- Ni₃Zr₃Sb₄ (I4̄3d): r2SCAN+rVV10 energy of formation -0.74 eV per atom
- Zr₂GeSi₃ (C222₁): DFT-r2SCAN energy of formation -0.52 eV per atom
- Al₃Ti₂Hf₃ (P6₃/mcm): DFT-r2SCAN energy of formation -0.39 eV per atom
- GdBiTe3 (R3m): DFT-r2SCAN energy of formation -0.93 eV per atom